Simulation summary

[ωB97M-V//r²SCAN+rVV10] β-Si3N4(0001) surface terminated with 6.0 OH nm⁻² and 6.0 NH nm⁻², reaction O-H* + Ru(C6H6)(chd) → O-Ru(chd)(C6H6·H)* (Ru(C6H6)(chd) = (benzene)(1,3-cyclohexadiene)ruthenium), supercell area of 1.50 nm² (remark: not checked against measurements; the slab has a lower form): reaction energy to the adsorbed products, relative to the separated reactants = 0.27 eV
[rev-vdW-DF2//r²SCAN+rVV10] hexagonal La2O3(0001) surface with a hydroxyl density of 10.0 OH/nm², reaction O-H* + HfCl4 → O-HfCl3* + HCl at a full inhibitor layer of aniline (bound by aniline + OH* → C6H6N* + H2O; 3.3 per nm²), supercell area of 1.20 nm² (remark: not checked against measurements; the slab has a lower form; the surface has many forms, and lower ones may exist): net reaction energy with reactants and products at infinite separation = 0.92 eV